Ni23Ge6Se4 (Amm2) was studied in r²SCAN+rVV10, where its size of the spin polarisation at Fermi level equals 1 %.
Bi3Mo4O16 (Cc) was studied in r2SCAN (remark: the magnetic order is undecided), where its size of the spin polarisation at Fermi level equals 56 % and its lead of parallel spins over the best other order equals 3 meV per magnetic atom.
Co3Ni2Pt (C2) was studied in r2SCAN, where its size of the spin polarisation at Fermi level equals 63 % and its lead of parallel spins over the best other order equals 31 meV per magnetic atom.